Computed values

crystal & system & theory & remark & core-level Zr 3d5/2 binding-energy shift (relative to Zr bonded to 4 N in gaseous Zr(NEtMe)4) [eV] \\
\hline
clean monoclinic ZrO$_{2}$(-111) surface & Zr atom (bonded to 4 N, and to 2 O of the surface) of intact adsorbed Zr(NEtMe)4, adsorption density 0.75 nm⁻² & PBEsol ΔSCF on r2SCAN+rVV10 geometries & not checked against measurements; less sure for a transition metal in a compound & 0.51 \\